Computed values

Crystal, System, Theory, Remark, Reacting Mo-N distance at the transition state [Å], Reacting N-Si distance at the transition state [Å]
a-Si3N4 slab terminated by NH2 (4.3 nm⁻²) and NH (4.3 nm⁻²), "reaction [C4H11N]* + MoO2Cl2 → [C4H11N]·MoO2Cl2 at a full inhibitor layer of butylamine (bound by BuNH2 → C4H11N*; 1.7 per nm²), 1.16 nm² periodic slab model", r²SCAN+rVV10, an unconfirmed saddle; one patch of a glass that a learned potential made; the slab has a lower form, 4.79, 3.05